DFT results

HSE06 run on Sr₂OI₂ in Ibam, no. 72, point defect S_I, 1/12 substitution finished: calculated widest gap near the Fermi level = 2.306 eV, calculated gap between filled and empty levels = 1.973 eV, net spin moment of the cell = 1 μB, largest spin moment on one atom = 0.671 μB
rVV10 run on HfSSe in P1, no. 1, point defect As_Se (site 1 of 5), 1/10 substitution finished: calculated widest gap near the Fermi level = 0.352 eV, calculated gap between filled and empty levels = 0.000 eV
HSE06 run on CdZn₃Te₄ in R3m, no. 160, point defect Cuᵢ⁰, 32 atoms/cell finished: calculated widest gap near the Fermi level = 1.599 eV, calculated gap between filled and empty levels = 0.000 eV
SCAN+rVV10 run on BaAg₂SnSe₃Te in P1, no. 1 finished: calculated widest gap near the Fermi level = 0.309 eV, calculated gap between filled and empty levels = 0.133 eV
HLE16 run on KH₄F₅ in I4₁/a, no. 88 finished: calculated widest gap near the Fermi level = 10.23 eV, calculated gap between filled and empty levels = 10.23 eV
RS-DDH run on TiSn₃S₆Se₂ in C2, no. 5, point defect Vac_S⁰ (site 1 of 3), 24 atoms/cell finished: calculated widest gap near the Fermi level = 0.673 eV, calculated gap between filled and empty levels = 0.673 eV
HSE06 run on MgCd₄SeTe₄ in Cm, no. 8, point defect Hᵢ⁰, 30 atoms/cell finished: calculated widest gap near the Fermi level = 1.203 eV, net spin moment of the cell = 1 μB, largest spin moment on one atom = 0.140 μB
HSE06 run on Rb₂BaO₂ in C2/m, no. 12, point defect Cl_O, 1/14 substitution finished: calculated widest gap near the Fermi level = 0.485 eV
r2SCAN run on elpasolite Cs₂NaLaCl₆, point defect Clᵢ⁰, 30 atoms/cell (remark: doubtful: the cell's symmetry or starting geometry may have kept it from a lower structure) finished: calculated widest gap near the Fermi level = 3.652 eV, calculated gap between filled and empty levels = 0.080 eV
HSE06 run on Ba₂SeTe in R3̄m, no. 166, point defect Bi_Te, 1/7 substitution finished: calculated widest gap near the Fermi level = 1.326 eV, calculated gap between filled and empty levels = 0.000 eV, net spin moment of the cell = 1 μB, largest spin moment on one atom = 0.579 μB
MVS run on Ag₃Ga₂AlSe₆ in I4̄, no. 82, point defect Zn_Ga (site 2 of 3), 1/4 substitution finished: calculated widest gap near the Fermi level = 1.999 eV, calculated gap between filled and empty levels = 0.000 eV
HSE06 run on In₅Ga₂P₄As₃ in Cm, no. 8, point defect Sn_In (site 5 of 5), 1/10 substitution finished: calculated widest gap near the Fermi level = 0.802 eV, calculated gap between filled and empty levels = 0.000 eV